Simulation summary

(01-114)-oriented BaNb2O11P2 surface (space group R-3c), terminated by O over half a layer of O and O by r²SCAN => vertical relaxation of surface oxygen (negative towards the centre of the slab) -0.26 angstrom
NbCu2Se4 (space group P-42m) by r2SCAN+rVV10 => magnetic moment per atom 0.09 μB/atom
Mg4ZnSe5 (space group R3m), (11-20) surface, ending in Mg4ZnSe5 over Mg4ZnSe5, from the bulk band edges by HSE => valence band maximum below the vacuum level 6.61 eV
Hf3Sr2O8 (space group C2/m), Sr self-interstitial (Sr_i) by HSE (remark: further charges may be stable) => (2+/+) defect level above the top of the valence band 5.30 eV, (2+/+) defect level below the bottom of the conduction band 0.65 eV
alpha-Al2O3, vacancy-Cl pair (VAl–ClO) by PBE0 (remark: Cl_O–v_Al(+3) can rearrange into a lower defect; Cl_O–v_Al can rearrange into a lower defect; v_Al(+2) can rearrange into a lower defect; the host may rearrange around v_Al(+2); v_Al can rearrange into a lower defect) => association energy for (Cl_O–Vac_Al)[3+] from Cl_O[+] + Vac_Al[2+] (energy cost of separating the pair) 2.53 eV
IrSn4 (space group Ccce), (110) surface, ending in Sn over Sn and Ir by r²SCAN => vertical relaxation of surface tin (negative towards the centre of the slab) -0.17 angstrom
AgInS2 (space group R-3m), Er on Ag's site by r2SCAN with HSE06 band edges (remark: further charges may be stable; 4f levels left out) => (2+/+) defect level above the top of the valence band 0.87 eV, (2+/+) defect level below the bottom of the conduction band 0.04 eV, (+/0) defect level above the top of the valence band 0.90 eV, (+/0) defect level below the bottom of the conduction band 0.01 eV
(011)-oriented double perovskite Ca2NaIO6 surface, terminated by half a layer of Na over O by r²SCAN => filled surface-state level above Ev 0.30 eV, direction-averaged surface stress (tensile positive) 0.1 N/m
TlSrSeCl (space group R3m) by r2SCAN+rVV10 => overall nucleus-to-nucleus thickness of the 2D sheet 4.98 angstrom, layer strain upon isolation from the bulk -0.3 %, centre-to-centre layer separation in the crystal 7.78 angstrom, minimum interatomic separation between neighbouring layers 3.71 angstrom
hexagonal GaN, Mg-Be pair (MgGa–BeGa) by r²SCAN => association energy for (Be_Ga–Mg_Ga)[-] from Be_Ga[0] + Mg_Ga[-] (energy cost of separating the pair) 0.20 eV, association energy for (Be_Ga–Mg_Ga)[2-] from Be_Ga[-] + Mg_Ga[-] (energy cost of separating the pair) -0.44 eV
ZnMgSeS (space group R3m), Cr substitutional on Mg (CrMg) by HSE => (+/0) defect level above the top of the valence band 0.57 eV, (+/0) defect level below the bottom of the conduction band 2.46 eV, (0/-) defect level above the top of the valence band 2.42 eV, (0/-) defect level below the bottom of the conduction band 0.60 eV
(100)-oriented BaSi2O4(OH)2·2H2O surface (space group P21/c), terminated by H over half a layer of O2H2 and OH, from the bulk band edges by HSE => valence band maximum below the vacuum level 7.72 eV
NbGaBa2O6 (space group Fm-3m), vanadium substitutional on Nb by r2SCAN with HSE06 band edges => luminescence band width at room temperature for capture of a hole by the defect with charge -1 0.61 eV
(100)-oriented LaPS surface (space group Pnma), terminated by P over LaS, from the bulk band edges by HSE => EA 3.50 eV
GaInCuAgTe4 (space group I-4), Te vacancy defect (VTe), at the defect's most favorable μ limit by r2SCAN+rVV10 with HSE06 band edges => E_form at the VBM (q = +2) 1.98 eV, E_form at the VBM (q = 0) 1.91 eV, E_form at the VBM (q = -2) 3.42 eV
CuAu-ordered Ga0.5Al0.5N (space group P-4m2), C substitutional on N (CN) by r2SCAN with HSE06 band edges => (0/-) defect level above the top of the valence band 1.51 eV, (0/-) defect level below the bottom of the conduction band 2.65 eV